Computed values

alpha-PtO2 (P-3m1) by r²SCAN+rVV10 → ratio of bulk to shear moduli (K/G) 1.51, P-wave velocity VP 4.11 km s⁻¹, transverse speed of sound 2.44 km s⁻¹, mean sound speed 2.70 km s⁻¹, Debye temperature (ΘD) 358 K, κph,min 0.99 W/m-K
monoclinic MnPtSe4 (P2/m) by r²SCAN+rVV10 (remark: metallic, and in good metals electrons carry most of the heat) → ratio of bulk to shear moduli (K/G) 1.63, P-wave velocity VP 2.90 km s⁻¹, transverse speed of sound 1.68 km s⁻¹, mean sound speed 1.87 km s⁻¹, Debye temperature (ΘD) 200 K, κph,min 0.45 W/m-K
tetragonal TaPd4Au4 (I4/mmm) by DFT (r2SCAN) (remark: metallic, and in good metals electrons carry most of the heat) → ratio of bulk to shear moduli (K/G) 3.34, P-wave velocity VP 3.95 km s⁻¹, transverse speed of sound 1.83 km s⁻¹, mean sound speed 2.06 km s⁻¹, Debye temperature (ΘD) 242 K, κph,min 0.66 W/m-K
monoclinic Ag3ZnIn2 (C2/c) by DFT (r2SCAN) (remark: metallic, and in good metals electrons carry most of the heat) → ratio of bulk to shear moduli (K/G) 3.17, P-wave velocity VP 3.47 km s⁻¹, transverse speed of sound 1.63 km s⁻¹, mean sound speed 1.84 km s⁻¹, Debye temperature (ΘD) 205 K, κph,min 0.53 W/m-K
Ba(C2H2O4)(C2O4)·2H2O (C2/c) by r²SCAN+rVV10 → ratio of bulk to shear moduli (K/G) 1.83, P-wave velocity VP 4.59 km s⁻¹, transverse speed of sound 2.58 km s⁻¹, mean sound speed 2.87 km s⁻¹, Debye temperature (ΘD) 398 K, κph,min 1.2 W/m-K
cubic MoFeSn (F-43m) by DFT (r2SCAN) → ratio of bulk to shear moduli (K/G) 2.95, P-wave velocity VP 5.51 km s⁻¹, transverse speed of sound 2.66 km s⁻¹, mean sound speed 2.99 km s⁻¹, Debye temperature (ΘD) 349 K, κph,min 0.92 W/m-K
rhombohedral PdRh3Te6 (R3) by DFT (r2SCAN) (remark: metallic, and in good metals electrons carry most of the heat) → ratio of bulk to shear moduli (K/G) 3.29, P-wave velocity VP 4.07 km s⁻¹, transverse speed of sound 1.89 km s⁻¹, mean sound speed 2.13 km s⁻¹, Debye temperature (ΘD) 221 K, κph,min 0.53 W/m-K
monoclinic Ba2Zn (C2/m) by DFT (r2SCAN) (remark: metallic, and in good metals electrons carry most of the heat) → ratio of bulk to shear moduli (K/G) 2.20, P-wave velocity VP 2.18 km s⁻¹, transverse speed of sound 1.16 km s⁻¹, mean sound speed 1.30 km s⁻¹, Debye temperature (ΘD) 108 K, κph,min 0.19 W/m-K
monoclinic NaSbF4 (P2_1/c) by r²SCAN+rVV10 → ratio of bulk to shear moduli (K/G) 2.07, P-wave velocity VP 2.89 km s⁻¹, transverse speed of sound 1.57 km s⁻¹, mean sound speed 1.75 km s⁻¹, Debye temperature (ΘD) 213 K, κph,min 0.56 W/m-K
hexagonal Ti4AlC2Bi (P-6m2) by DFT (r2SCAN) (remark: metallic, and in good metals electrons carry most of the heat) → ratio of bulk to shear moduli (K/G) 1.51, P-wave velocity VP 6.34 km s⁻¹, transverse speed of sound 3.76 km s⁻¹, mean sound speed 4.17 km s⁻¹, Debye temperature (ΘD) 504 K, κph,min 1.3 W/m-K
Ca5MgCu2 (Immm) by DFT (r2SCAN) (remark: metallic, and in good metals electrons carry most of the heat) → ratio of bulk to shear moduli (K/G) 2.44, P-wave velocity VP 4.08 km s⁻¹, transverse speed of sound 2.10 km s⁻¹, mean sound speed 2.35 km s⁻¹, Debye temperature (ΘD) 223 K, κph,min 0.47 W/m-K
monoclinic Y6P2Se3S (C2/m) by DFT (r2SCAN) (remark: metallic, and in good metals electrons carry most of the heat) → ratio of bulk to shear moduli (K/G) 1.56, P-wave velocity VP 5.56 km s⁻¹, transverse speed of sound 3.27 km s⁻¹, mean sound speed 3.62 km s⁻¹, Debye temperature (ΘD) 378 K, κph,min 0.83 W/m-K